First-principles data

HfZr2TiO8 (space group C222); SevenNet-0 (machine-learned potential); volume: 14.0 Å³ per atom
FeMn (space group P4/nmm), (001) biaxial strain, ε = +0.75%; MEAM (force field); volume: 12.1 Å³ per atom